First-principles data

Task: estimate the r2SCAN meta-GGA result for Ga5Al3P8 (No. 6).
Answer: unit cell dimension a 6.692 Å, unit-cell edge length b 3.864 Å and lattice parameter c 12.80 Å

Q: What does r2SCAN meta-GGA give for P at the B position (P_B) (6-fold site) in MgB4 (No. 62) (1 of 32 replaced) (remark: doubtful)?
A: The unit cell dimension a is 5.495 Å and the lattice parameter c is 7.490 Å.

Q: What does r2SCAN meta-GGA give for S at the O position (S_O) (site 1 of 3) in La2Si2O7 (No. 12) (1 of 21 replaced)?
A: The unit cell dimension a is 7.305 Å, the unit-cell edge length b is 9.712 Å, the lattice parameter c is 4.740 Å, the average distance from the dopant atom to the nearest neighboring atom is 2.102 Å and the volumetric strain based on volume per atom is 1.731 %.

Q: What does r2SCAN meta-GGA give for FrAgF5 (C2/m)?
A: The unit cell dimension a is 11.22 Å, the unit-cell edge length b is 4.212 Å and the lattice parameter c is 7.032 Å.

Q: What does r2SCAN meta-GGA give for FeCo4Pd6Cu (No. 25) (remark: doubtful: the k-mesh, or the interpolation on it, may be too coarse)?
A: The unit cell dimension a is 2.708 Å and the unit-cell edge length b is 5.422 Å.

Task: estimate the HSE06 hybrid DFT result for TaPtAl (No. 216).
Answer: unit cell dimension a 6.023 Å, ρ 12.25 g/cc, mean NN distance 2.608 Å and mean interatomic distance between aluminum and its 4 nearest neighbouring atoms 2.608 Å

Task: estimate the r2SCAN meta-GGA result for Ge at the Si position (Ge_Si) in A15 Nb3Si (No. 223) (1 of 8 replaced).
Answer: unit cell dimension a 5.105 Å, mean distance between the dopant and its 12 nearest neighbours 2.880 Å and volumetric strain based on volume per atom 0.389 %

Task: estimate the r2SCAN meta-GGA result for MnAu12Ag3 (P4/mmm).
Answer: unit cell dimension a 4.123 Å and lattice parameter c 16.34 Å

Task: estimate the r2SCAN meta-GGA result for Pd7InSb2As2 (C2/m).
Answer: unit cell dimension a 5.529 Å, unit-cell edge length b 5.529 Å and lattice parameter c 15.45 Å

Task: estimate the rev-vdW-DF2 result for HfTiS3Se (No. 1).
Answer: unit cell dimension a 3.540 Å, unit-cell edge length b 6.133 Å, lattice parameter c 6.804 Å, ρ 5.266 g/cc, mean NN distance 2.477 Å and mean interatomic distance between sulfur and its 3 nearest neighbouring atoms 2.486 Å

Task: estimate the r2SCAN meta-GGA result for Ga at the Al position (Ga_Al) in In3AlPAs3 (No. 25) (1 of 4 replaced).
Answer: unit cell dimension a 4.190 Å, unit-cell edge length b 4.207 Å, lattice parameter c 11.91 Å, mean distance between the dopant and its 4 nearest neighbours 2.465 Å and volumetric strain based on volume per atom 0.038 %

Q: What does r2SCAN meta-GGA give for Cu at the Pd position (Cu_Pd) (next to 8 Pd and 4 Te) in Pd5Au2Te (No. 12) (1 of 20 replaced)?
A: The unit cell dimension a is 5.915 Å, the unit-cell edge length b is 5.918 Å, the lattice parameter c is 8.008 Å, the mean distance between the dopant and its 12 nearest neighbours is 2.805 Å and the volumetric strain based on volume per atom is -0.445 %.

Task: estimate the DFT (PBEsol) result for Ru at the Fe position (Ru_Fe) in Mn3FeAl4 (No. 123) (1 of 4 replaced).
Answer: unit cell dimension a 2.846 Å, lattice parameter c 12.19 Å, mean distance between the dopant and its 8 nearest neighbours 2.485 Å and volumetric strain based on volume per atom 1.034 %

Q: What does r2SCAN meta-GGA give for Li3LuBr6 (No. 5)?
A: The unit cell dimension a is 6.853 Å, the unit-cell edge length b is 11.80 Å and the lattice parameter c is 6.844 Å.

Task: estimate the HSE06 hybrid DFT result for Y2SSe2 (No. 12).
Answer: unit cell dimension a 6.942 Å, unit-cell edge length b 12.17 Å, lattice parameter c 6.855 Å, ρ 4.415 g/cc, mean NN distance 2.772 Å and angle between the a and c axes of the conventional cell 107.2 deg

Task: estimate the r2SCAN meta-GGA result for Ti substituting for Fe in ε-FeSi (P213) (6.25% Ti).
Answer: unit cell dimension a 4.457 Å, mean distance between the dopant and its 13 nearest neighbours 2.593 Å and volumetric strain based on volume per atom 3.726 %